Calculated properties

We ran r2SCAN on Ti6FeRu5 (space group No. 71) and found that its energy of formation is -0.73 eV/atom.
We ran r2SCAN on Mg2Ga13 (space group R-3m) and found that its energy of formation is 0.04 eV/atom.